Computed values

Formula; Space group; Case; Theory; Substitutional energy [eV]
TiAu4Zn3; P4/mmm, no. 123; Cd atom occupying an Au lattice site (Cd_Au), 1 out of 16; PET-OMat-S (machine-learned potential); 0.5
CdIn2S2Se2; C2, no. 5; Te atom occupying a S lattice site (Te_S), 1 out of 10; PBEsol; 0.6
Sr2NiGe; R3m, no. 160; Zn atom occupying a Ge lattice site (Zn_Ge), 1 out of 7; MACE-MPA-0 (machine-learned potential); 1.0
B2 TiRu; Pm-3m; Er substituting for Ti, 1 in 16; PET-OMat-S (machine-learned potential); 1.3